At the r2SCAN+U level, MnY3O6 in P1 shows a ρ of 5.18 g/cm^3 and an energy above the lowest-energy combination of other phases of 122 meV atom⁻¹.